Simulation summary

At the PBEsol level, a twinned bicrystal of MnP-type NiSi with oxygen in the interstices of its (110) twin boundary (1.47 solute atoms per nm²) (remark: not checked against measurements) shows a segregation energy from the same sort of site in bulk NiSi (negative if bound) at the most stable site of -0.69 eV.